Computed values

Ti4ZrHfN6 (P3m1, trigonal) | HISS | density of states N(E) averaged over approximately E_F ± 0.4 eV 0.299 states/eV per atom
BaSiP2O8 (C2/m), Br substituting for O (4-fold site), 1 in 24 | HSE06 hybrid DFT | lattice parameter a 8.101 angstrom | cell parameter along the b axis 4.987 angstrom | c-axis length 7.903 angstrom | mean distance between the dopant and the closest atom 2.791 angstrom | per-atom volume change ΔV/V_0 5.456 %
CrK3H6 (Fm-3m, cubic) | EV93 | calculated largest energy gap near the Fermi level 2.725 eV | calculated gap between the highest occupied and lowest unoccupied levels 2.725 eV
Al2Ti3 (R-3m, rhombohedral), hafnium-for-titanium substitution (next to 7 Al and 7 Ti), on 1 of 21 sublattice sites | PBEsol+DMFT | largest persistent d-electron local moment in the paramagnet 0.349 Bohr magnetons | maximum instantaneous local moment of a d shell 1.685 Bohr magnetons
FeTi3 (Pm-3n, cubic) | HISS | V/N 14.5 Å³/atom
PtMo5Nb6 (C2/m, monoclinic), neutral molybdenum on the niobium site (next to 7 Mo, 6 Nb and 1 Pt), relative to the pure elements, supercell of 24 atoms | DFT (PBEsol) | defect formation enthalpy ΔH_f 0.42 eV
InAuZr (P6_3/mmc, hexagonal) | HSE06 hybrid DFT | density of states N(E) averaged over approximately E_F ± 0.2 eV 0.267 states/eV per atom
TlSe-type In0.5Ga0.5Se (I4/mcm, tetragonal) | TM | calculated energy band gap 0.00 eV
CuSiO3 (Pmma, orthorhombic) | r2SCAN meta-GGA (remark: not the ground state) | maximum atom-resolved spin moment 0.695 Bohr magnetons
PdIr2Fe (R3m, rhombohedral), (11-20)-oriented surface, 5.4 Å thick film | DFT (PBEsol) | average nearest-neighbour interatomic distance 2.508 angstrom | film thickness measured between the outermost atomic centers 4.206 angstrom | minimum interatomic distance 2.410 angstrom
CrCsTe2 (R-3m, rhombohedral) | r2SCAN meta-GGA | electron effective mass m* 0.32 mₑ
ordered LaP0.8Sb0.2 (C2/m, monoclinic) | vdW-DF-cx | density of states N(E) averaged over approximately E_F ± 0.2 eV 0.154 states/eV per atom
Al3CuY2 (P3m1, trigonal) | MS-PBEl | density of states N(E) averaged over approximately E_F ± 0.4 eV 0.463 states/eV per atom
Ni2RhSc3 (P4/mmm, tetragonal), (110)-oriented surface, 4.4 Å thick film | DFT-LDA (remark: doubtful) | density of states N(E) averaged over approximately E_F ± 0.2 eV 0.675 states/eV per atom
Ir2Mo5Nb (P-4m2, tetragonal), neutral molybdenum vacancy (site 2 of 2), 32 atoms per supercell | r2SCAN+SOC | density of states N(E) averaged over approximately E_F ± 0.4 eV 0.971 states/eV per atom
ZnIr3Y2 (R-3m, rhombohedral), neutral yttrium vacancy, relative to the pure elements, supercell of 24 atoms | DFT (PBEsol) | defect formation enthalpy ΔH_f 3.12 eV
ZrV2Ga4 (I4/mmm), Hf substituting for Zr, 1 in 4 | DFT (PBEsol) | density of states N(E) averaged over approximately E_F ± 0.4 eV 0.476 states/eV per atom
PtFe2, (001) film, approx. thickness 11 Å, Ni instead of the outermost Fe | DFT (PBEsol) | magnetization M 1.64 μ_B/atom
Ru2CaAs2 (I4/mmm, tetragonal), germanium-for-arsenic substitution, on 1 of 10 sublattice sites | DFT (PBEsol) | substitutional energy 0.12 eV
omega-phase Ti, substitutional silicon dopant (11-fold site), on 1 of 36 sublattice sites | vdW-DF3-opt2 (remark: doubtful: it includes the strain energy of another functional's geometry) | substitutional energy -1.12 eV
Sn4CuTi (P4/mcc, tetragonal), tungsten-for-titanium substitution, on 1 of 4 sublattice sites | SOGGA | density of states N(E) averaged over approximately E_F ± 0.4 eV 0.583 states/eV per atom
TaCu2 (P6/mmm) | SG4 | density of states N(E) averaged over approximately E_F ± 0.4 eV 0.334 states/eV per atom
ZrCa2O4 (Pbam, orthorhombic), (100)-oriented surface, 8.5 Å thick film | SevenNet-l3i5 (machine-learned potential) | γ_surf 1.24 J/m2
WMo4Si3 (I4/mcm), (101) surface, 8.7 Å film | DFT (PBEsol) | E_vac − E_F 4.54 eV